Calculations on ordered Na₀.₅Li₀.₅TaS₂ in P3̄m1 with r2SCAN+D3(BJ) yield an E_form of -1.5 eV atom⁻¹. With r2SCAN meta-GGA, we obtain for Ba₃V₂O₇ in I4/mmm (opposite spins on successive (110) layers) a total magnetic moment per atom of 0.0 Bohr magnetons per atom.